Calculated properties

compound & symmetry & case & theory & result \\
\hline
Bi4 Mg4 Pd5 & R3m, no. 160 & neutral V_Bi (site 4 of 4), 52-site supercell & r2SCAN+SOC & D(E) averaged from about 0.4 eV below to about 0.4 eV above EF 0.353 states/eV per atom \\
MgY3Ag4 & P4/mmm & neutral Ag vacancy, 32-atom cell & r2SCAN+SOC & D(E) averaged from about 0.4 eV below to about 0.4 eV above EF 0.699 states/eV per atom \\
As2 Ga3 Sb1 & Cmc2_1, no. 36 & - & r2SCAN & average volume per atom 25 Å3/atom \\
Fe13Ga9 & C2/m & - & r2SCAN & D(E) averaged from about 0.4 eV below to about 0.4 eV above EF 0.476 states/eV per atom; spin polarization near the Fermi level -36.15 %; maximum atom-resolved spin moment 2.793 μB \\